Calculated properties

- CaF2 (Fm-3m), interstitial Cr: HSE (remark: a lower state may be missing; this method missed its lab check on levels) spectral width of the emission at T = 300 K (h⁺ capture, initial q = +1) 0.89 eV
- CoCp2 adsorbed on bare β-Ga2O3(010), molecular adsorption, coverage 0.73 nm⁻²: r2SCAN+rVV10 (remark: the surface is metastable, as it has a lower form; at best metastable, as a reacted form is lower in r2SCAN+rVV10) distortion energy of the surface on adsorption 0.55 eV, adsorbate preparation energy 0.37 eV, interaction term of the adsorption energy, with adsorbate and surface in their deformed geometries -2.48 eV, non-local van der Waals contribution to the adsorption energy -0.48 eV
- non-crystalline In-Zn oxide of metal composition In:Zn = 1:1, Zn atom (bonded to 4 O; 3.92 Å from the defect) at interstitial H (charge -1; as a hydroxyl; nearest metals In at 2.5 Å, In at 2.7 Å, In at 2.8 Å, In at 2.8 Å and In at 3.1 Å): r²SCAN (remark: not checked against measurements; a learned potential made the glass; it may ionize in a larger cell; metals trap two of the electrons, and in HSE06 such forms are almost never as stable as charge +1; without the cell's charged background, about 0.2 eV higher per unit of positive charge; with the core hole its sign may differ) Zn 1s BE shift (initial state only) vs. mean Zn BE of the defect-free film -0.25 eV, initial-state Zn 1s core-level binding energy shift relative to the same atom in the defect-free structure -0.03 eV
- Sn_5/ML-WS2 (ML = monolayer), lowest-energy structure found, unreacted with the surface: GGA-PBEsol (remark: the same calculation in r2SCAN+rVV10 missed its lab check; the program warned about an electronic state) per-atom atomization energy of the supported cluster, to free atoms and the bare surface 2.80 eV
- N2H4* → 2 NH2* step on Mo(110) bearing an adlayer of 1.1 C6H6/nm², periodic surface cell of 1.75 square nanometres: harmonic transition-state theory on rev-vdW-DF2 (remark: this method missed its lab check on clean surfaces' barriers; any barrier to entering the layer is left out) log10(sr) at 300 °C, with sr the reactive sticking coefficient without blocking by the layer 0.0
- GeSe2 with an amorphous structure, reaction Ge-Se + H2O → Ge-OH + H-Se of one molecule with one Ge-Se bond, for one 2.34 Å Ge–Se bond chosen for its low-energy transition state, attacked Ge coordinated by 4 Se, leaving Se by 2 Ge, Ge–Se–Ge angle 103°: PBE0-D3(BJ) on r2SCAN+rVV10 geometries (remark: barely checked against measurements; a learned potential made the glass; probably about 0.2 eV too low, to judge by coupled cluster on molecules; the highest of 2 saddles) transition state energy ETS (referenced to the free gas and pristine glass) 0.47 eV, barrier height from the molecule's lowest-energy configuration adjacent to the bond 0.37 eV
- AbC AbC-stacked parallel bilayer of CdI2-structured ZnBr2 on ZrS2, stacking listed bottom to top, anions in uppercase, layers strained to a common in-plane lattice constant: LDA (remark: not checked against measurements) perpendicular distance between facing atomic planes of neighbouring layers 2.953 angstrom, dipole potential step (upper vacuum relative to lower vacuum) 133.3 mV, interlayer shear phonon frequency with the layers treated as rigid 17.7 cm-1, layer-breathing phonon frequency with the layers treated as rigid 36.1 cm-1
- amorphous In-Ga-Zn oxide (In:Ga:Zn = 2:1:3), O atom (bonded to 2 In and 1 Ga; 2.80 Å from the defect) at an O vacancy holding two H (charge +2; as one H on metal and a hydroxyl; the missing O was bonded to 2 In and 2 Zn; nearest metals In at 2.1 Å, In at 2.2 Å, Zn at 2.6 Å, Zn at 3.1 Å and Zn at 3.2 Å): r²SCAN (remark: such values missed their lab check; a learned potential made the glass) NQCC C_Q for ¹⁷O 3.68 MHz, ηQ 0.36
- α-alumina, native aluminum interstitial, spin magnetic moments of 0 and 1 μB in charge states -1 and -2, respectively, metastable in charge state -1: HSE (remark: a lower electronic state was found; such energies were too low in their lab check) optical ionization energy (vertical) for electron detrapping from charge -2 2.46 eV, vertical emission energy for radiative capture of a hole by the defect in charge state -2 5.65 eV
- m-hafnium oxide, nitrogen-titanium pair (N_i–Ti_Hf), charge 0, spin 1/2, about C1 symmetry, nucleus: N with 1 O at 1.32 Å, 1 Ti at 2.04 Å and 2 Hf at 2.24 to 2.45 Å, part of the defect and with the most spin: HSE (remark: this charge is never the stable one) isotropic hyperfine parameter A_iso of ¹⁴N 17.6 MHz, axial part b of the ¹⁴N hyperfine interaction (A∥ = a_iso + 2b) 29.0 MHz, ¹⁴N nuclear quadrupole coupling constant -4.24 MHz, quadrupolar asymmetry parameter ηQ 0.87, integrated spin magnetization in the atom's Voronoi volume 0.559 electrons, integrated s spin density inside the atomic PAW sphere 0.013 electrons
- As at the Ga site near the GaAs(110) interface with HfO2 on top, 1.1 Å from interface 2 toward the GaAs bulk, bottom (110) GaAs/HfO2 boundary, bonds to 3 As + 1 O: HSE (remark: one site in one model; a metastable level; includes a wider rearrangement of the stack; not converged with the cell's size; this method missed its lab check; includes rebonding) vertical trap level above EV of GaAs, charge state 0 → -1 1.88 eV, E_rel (q: 0 → -1, after the vertical transition) 0.70 eV, vertical trap level above EV of GaAs, charge state -1 → 0 0.61 eV, E_rel (q: -1 → 0, after the vertical transition) 0.57 eV, mass-weighted structural difference between the equilibrium geometries in charge states 0 and -1 17.4 amu^½ Å
- beta-silicon nitride, hafnium-germanium pair (Hf_Si–Ge_Si), spin magnetic moments of 1 and 0 μB in charge states -1 and -2, respectively, metastable in charge state -1: HSE (remark: it has rearranged away from the named sites; one charge is never the lowest (negative U); one vibration describes it poorly; such barriers missed their lab check, and real ones can be far lower) classical electron-capture energy barrier from the crossing of the configuration-coordinate curves, initial charge -1 1.83 eV, ΔEb for e⁻ capture (Marcus), initial charge state -1 0.37 eV, classical h⁺ capture barrier (CCD curve crossing, q_initial = -2) 2.04 eV, Marcus activation energy for hole capture by the defect in charge state -2 0.41 eV
- non-crystalline In-Zn oxide of metal composition In:Zn = 1:3, Zn atom (bonded to 4 O at 1.93 to 2.14 Å), pristine, quenched model 7: HSE06 on r2SCAN geometries (remark: such values missed their lab check; a learned potential made the glass) ⁶⁷Zn quadrupole coupling C_Q (eQV_zz/h) 20.9 MHz
- Hf0.5Zr0.5O2, polar orthorhombic Pca21 structure, O sublattice 1.56% vacant with no charge compensation, (111) layer under equibiaxial strain of 0%, one Hf16Zr16O63 special quasi-random cell, domain-wall-free switching through Pbcm with oxygen displaced across the cation layers: r2SCAN+rVV10 average relative displacement of anions and cations on polarization reversal 0.692 angstrom, anion effective charge Z_eff averaged over its displacement -2.03 e
- short-circuited Rh/o-Hf0.5Zr0.5O2/Rh heterostructure (polar Pca2_1 phase, all layers (111)-oriented), 6 cation planes thick, ordered alloy, fcc Rh strained to fit the film, abrupt single-domain model, polarization counted from cubic fluorite, with 1/2 O added and 1/2 H added for each outermost cation at its top interface: PBEsol on r2SCAN+rVV10 geometries (remark: not checked against measurements) average electron barrier of the two contacts, poled up minus poled down 0.08 eV, energy difference between polarization states (up minus down) -0.28 J/m^2
- H at the coincidence interface of Cu(111) with two sheets of 2H-MoS2, solute coverage 1 atom per 1.04 nm², 19:12 coincidence cell, 6.6° rotation, MoS2 strained -0.2% and -0.2%: r2SCAN+rVV10 (remark: not checked against measurements; an idealized interface, with no sites tried inside the MoS2; includes a transfer of charge that parted faces wouldn't have) EFS^seg, bulk Cu interstitial site to MoS2 fracture surface (negative if bound) 1.18 eV
- the gas-phase ligand exchange CuI + AlH(CH3)2 → CuH + Al(CH3)2I: CCSD(T)//ωB97X-D3(BJ) (remark: not checked against measurements) reaction enthalpy ΔHr (298 K) -0.6 kJ/mol
- α-cristobalite SiO2(101) with 4.9 single silanols per nm², gain peak (mostly the antisymmetric N-C stretch of CH2 bonded to C and N) in the infrared difference spectrum (after less before, reacting groups only, field normal to the surface, 20 cm-1 line width) of the step O-H* + SiMe3(NC4H8) → O-SiMe2(NC4H8)* + CH4, 1.6 nm² cell: r2SCAN+rVV10 (remark: such values missed their lab check in r2SCAN+rVV10; the product may have lower forms) harmonic frequency ω 1084 cm-1
- HMDS/bare Cu(100), molecular adsorption, coverage 0.99 nm⁻²: r2SCAN+rVV10 (remark: this method missed its lab check) adsorption energy E_ads (negative = exothermic) -0.87 eV
- monoclinic ZrO2 (P21/c), Cl on O's site next to Sc on Zr's site, charge +1, spin 1/2, on the O site with 3 Zr at a mean 2.09 Å, about C1 symmetry, nucleus: Sc with 6 O at 2.01 to 2.30 Å and 1 Cl at 2.41 Å, part of the defect, 2.3 Å from the atom with the most spin: PBEsol on HSE06 geometries (remark: transition-metal guests' couplings missed their lab check; this charge is never the stable one) Fermi contact hyperfine coupling of ⁴⁵Sc -6.07 MHz, (A∥ − a_iso)/2 for the ⁴⁵Sc nucleus 0.64 MHz
- fluorinated In2O3(111) surface of the bixbyite phase at a F coverage of 3.4 nm⁻², reaction In(dmae)* + F* + Hdmae(g) → In(dmae)2* + HF(g) (dmae = 2-dimethylaminoethoxide) at a top In atom (originally bonded to 3 O and 3 F), in-plane supercell area: 1.78 nm2: ωB97M-V//r2SCAN+rVV10 (remark: not checked against measurements; a state may be metastable; crowded by its periodic images) ΔE_uptake of the ligand -0.31 eV
- aqueous [Hg(NH2OH)(OH)(H2O)2]⁺, distorted seesaw, singlet, ligand bound by 1 amine N, protonated at O on N; ligand, in any protonation state: hydroxylamine: ωB97M-V/SMD//B3LYP-D4 with no outer waters HOMO energy -10.910 eV, LUMO energy (may be a diffuse state) 0.222 eV, continuum-model energy of solvation -368.9 kJ/mol, total dipole moment (COM origin) 14.76 D
- TiTaN2 (I41/amd), interstitial Cr, an ordered alloy: r²SCAN net Bader charge of chromium 0.47 e, Cr magnetic moment 0 μ_B, trace of the relaxation volume tensor 18.1 Å^3, shortest chromium-nitrogen distance 1.91 angstrom, shortest chromium-titanium distance 2.07 angstrom, shortest chromium-tantalum distance 2.46 angstrom
- hmds⁻-forming DEA pathway of gaseous HfCl3(hmds), e⁻ + HfCl3(hmds) → HfCl3 + hmds⁻, hmds: bis(trimethylsilyl)amido: ωB97M-V//ωB97X-D3(BJ) (remark: not checked against measurements) 0 K thermochemical threshold energy 2.46 eV